Task: estimate the r2SCAN result for LaCu4Ag (F-43m).
Answer: Re εr at 633 nm wavelength -1.9 and imaginary permittivity ε″ at 633 nm 22

Task: estimate the r2SCAN result for Hf2Rh (#227).
Answer: Re εr at 633 nm wavelength 2.7 and imaginary permittivity ε″ at 633 nm 19

Task: estimate the r2SCAN result for Y4MgAu5 (P4/mmm).
Answer: Re εr at 633 nm wavelength -8.0 and imaginary permittivity ε″ at 633 nm 8.5

Q: What does r2SCAN give for LaInGe2 (#123)?
A: The Re εr at 633 nm wavelength is -17 and the imaginary permittivity ε″ at 633 nm is 17.

Q: What does r2SCAN give for Sc6AlTe2 (#189)?
A: The Re εr at 633 nm wavelength is -1.5 and the imaginary permittivity ε″ at 633 nm is 16.

Q: What does r2SCAN give for Ba2MgReN4 (#11)?
A: The Re εr at 633 nm wavelength is 3.9 and the imaginary permittivity ε″ at 633 nm is 1.3.

Q: What does r2SCAN give for TaGa2 (Cmcm)?
A: The Re εr at 633 nm wavelength is 9.0 and the imaginary permittivity ε″ at 633 nm is 20.

Q: What does r2SCAN give for Mg3Ni2Ga9 (#71)?
A: The Re εr at 633 nm wavelength is -7.3 and the imaginary permittivity ε″ at 633 nm is 34.

Q: What does r2SCAN give for La6PdGa2 (#189)?
A: The Re εr at 633 nm wavelength is -7.8 and the imaginary permittivity ε″ at 633 nm is 20.

Task: estimate the r2SCAN result for HfBi (#198).
Answer: Re εr at 633 nm wavelength 8.4 and imaginary permittivity ε″ at 633 nm 19

Task: estimate the r2SCAN result for Zn7Al2 (#162).
Answer: Re εr at 633 nm wavelength -32 and imaginary permittivity ε″ at 633 nm 9.5

Q: What does r2SCAN give for Sc3Rh4Ga8 (#225)?
A: The Re εr at 633 nm wavelength is 2.1 and the imaginary permittivity ε″ at 633 nm is 15.